Simulation summary

- Ir(111) (clean surface), N atom (in C6H18N3Ti; bonded to 2 C and Ti) of the adsorbed product of the step Ti(NMe2)4 → Ti(NMe2)3* + NMe2*, 0.98 nm⁻² coverage: r2SCAN+rVV10 (remark: the product may have lower forms) smallest bond length d(N–C) 1.44 Å, longest N-C bond distance 1.45 Å, N-Ti bond distance 1.92 Å, vertical offset Δz from the highest non-H atom of the pre-adsorption surface 3.7 Å